Simulation summary

Task: estimate the transition-state theory on optB88-vdW//r2SCAN+rVV10 (no better than guessing on published processes) result for the initial uptake of bis(ethylbenzene)molybdenum after the inhibitor (dimethylamino)trimethylsilane (100 Pa; a full layer wherever it stays) on bare W(110) versus amorphous Si3N4 with 4.3 NH2 and 4.3 NH per nm² (precursor at 10 Pa) (remark: r2SCAN+rVV10 missed its lab check on sticking probabilities; first steps on ideal surfaces, not a film's selectivity; one patch of a glass that a learned potential made; the slab has a lower form; this approach missed its lab check on selectivity; uptake on Si3N4 is rough; uptake on W(110) is rough).
Answer: log10 of the ratio of the uptake rate on W(110) to that on Si$_3$N$_4$ at 150 °C -2.7, log10 of the ratio of the uptake rate on W(110) to that on Si$_3$N$_4$ at 250 °C -2.2 and log10 of the ratio of the uptake rate on W(110) to that on Si$_3$N$_4$ at 350 °C -1.8